At the r²SCAN+rVV10 level, Na3AsSe3 in P213 shows a G of 12.6 GPa, a tensile modulus of 32.1 GPa, a lateral contraction ratio ν of 0.27, a mass density of 3.69 g/cc, a B of 23.2 GPa and a universal anisotropy index A^U of 0.01.

At the r2SCAN level, SnIn6Ba2 in P-3m1 shows a G of 19.2 GPa, a tensile modulus of 49.3 GPa, a lateral contraction ratio ν of 0.29, a mass density of 6.61 g/cc, a B of 38.5 GPa and a universal anisotropy index A^U of 0.10.

According to r2SCAN, Hf8C3N4 in C2/m has a G of 174 GPa, a tensile modulus of 421 GPa, a lateral contraction ratio ν of 0.21, a mass density of 13.2 g/cc, a B of 246 GPa and a universal anisotropy index A^U of 0.02.

According to r2SCAN, Sr3Te2O9 in P6_3/mmc has a G of 32.3 GPa, a tensile modulus of 85.4 GPa, a lateral contraction ratio ν of 0.32, a mass density of 5.67 g/cc, a B of 80.3 GPa and a universal anisotropy index A^U of 2.6.

At the r2SCAN level, Pd8Co in I4/mmm shows a G of 64.9 GPa, a tensile modulus of 174 GPa, a lateral contraction ratio ν of 0.34, a mass density of 11.5 g/cc, a B of 182 GPa and a universal anisotropy index A^U of 1.1.

At the r2SCAN level, Th2Zn17 in R-3m shows a G of 67.4 GPa, a tensile modulus of 166 GPa, a lateral contraction ratio ν of 0.23, a mass density of 8.63 g/cc, a B of 102 GPa and a universal anisotropy index A^U of 0.01.

At the r²SCAN+rVV10 level, Bi2Mg in C2/m shows a G of 11.0 GPa, a tensile modulus of 29.9 GPa, a lateral contraction ratio ν of 0.36, a mass density of 8.33 g/cc, a B of 34.7 GPa and a universal anisotropy index A^U of 0.92.

At the r2SCAN level, ReTb3O7 in Amm2 shows a G of 74.6 GPa, a tensile modulus of 191 GPa, a lateral contraction ratio ν of 0.28, a mass density of 8.94 g/cc, a B of 135 GPa and a universal anisotropy index A^U of 0.49.

At the r²SCAN+U level, WTaMnO6 in P4_2nm shows a G of 87.7 GPa, a tensile modulus of 229 GPa, a lateral contraction ratio ν of 0.31, a mass density of 8.16 g/cc, a B of 195 GPa and a universal anisotropy index A^U of 0.98.

According to r2SCAN, La2MgGe in P4/mmm has a G of 23.5 GPa, a tensile modulus of 60.6 GPa, a lateral contraction ratio ν of 0.29, a mass density of 5.44 g/cc, a B of 47.9 GPa and a universal anisotropy index A^U of 0.38.

According to r²SCAN+rVV10, Y8CTe3S3 in R-3m has a G of 46.2 GPa, a tensile modulus of 114 GPa, a lateral contraction ratio ν of 0.24, a mass density of 5.24 g/cc, a B of 72.4 GPa and a universal anisotropy index A^U of 0.64.

At the r2SCAN level, Al3Au2NiHf3 in P-62m shows a G of 75.0 GPa, a tensile modulus of 194 GPa, a lateral contraction ratio ν of 0.29, a mass density of 11.4 g/cc, a B of 155 GPa and a universal anisotropy index A^U of 0.70.

According to r2SCAN, Zr2NiAs2 in P63/mmc has a G of 73.4 GPa, a tensile modulus of 189 GPa, a lateral contraction ratio ν of 0.29, a mass density of 7.41 g/cc, a B of 144 GPa and a universal anisotropy index A^U of 0.40.

According to r2SCAN, Nb2LaBa3O9 in P-3m1 has a G of 61.3 GPa, a tensile modulus of 159 GPa, a lateral contraction ratio ν of 0.29, a mass density of 6.25 g/cc, a B of 126 GPa and a universal anisotropy index A^U of 0.68.

At the r²SCAN+rVV10 level, C8H18N2NiP2S2 in P21/c shows a G of 5.6 GPa, a tensile modulus of 14.3 GPa, a lateral contraction ratio ν of 0.27, a mass density of 1.58 g/cc, a B of 9.7 GPa and a universal anisotropy index A^U of 1.1.

At the r2SCAN level, ZnPt2Pd4 in C2/m shows a G of 57.1 GPa, a tensile modulus of 157 GPa, a lateral contraction ratio ν of 0.37, a mass density of 14.2 g/cc, a B of 201 GPa and a universal anisotropy index A^U of 1.2.